Simulation summary

harmonic transition-state theory on r²SCAN+rVV10//rev-vdW-DF2 predicts that Al(CH3)Cl* dissociation into AlCl* and CH3* on Ru(0001) (remark: the same calculation in rev-vdW-DF2 missed its lab check on barriers; no saddle was found on the path) has a log10 of the forward rate constant in s⁻¹ (200 °C) of 10.8, a log10 of the forward rate constant in s⁻¹ (300 °C) of 11.2, a log10 of the forward rate constant in s⁻¹ (400 °C) of 11.5 and a log10 of the backward rate constant in s⁻¹ (300 °C, per site at unit coverages) of 8.3.

harmonic transition-state theory on RPBE//rev-vdW-DF2 predicts that the reaction (Cp)* → CHCHCHCHCH* on Rh(111) precovered with 3.0 I per nm² (1.01 nm² surface supercell) has a log10 of the forward rate constant in s⁻¹ (200 °C) of -1.0, a log10 of the forward rate constant in s⁻¹ (300 °C) of 1.5, a log10 of the forward rate constant in s⁻¹ (400 °C) of 3.2 and a log10 of the backward rate constant in s⁻¹ (300 °C) of 6.8.

harmonic transition-state theory on RPBE//rev-vdW-DF2 gives NH3* → NH2* + H* on Mo(110) precovered with 7.1 NH/nm² (1.12 nm² surface supercell) (remark: the layer rearranges into a lower form than its reference; the layer has a lower arrangement that the search missed; counts from the reactant's rearranged layer; the search may have missed a lower arrangement of the layer) a log10 of the forward rate constant in s⁻¹ (200 °C) of 6.1, a log10 of the forward rate constant in s⁻¹ (300 °C) of 7.2 and a log10 of the forward rate constant in s⁻¹ (400 °C) of 8.0.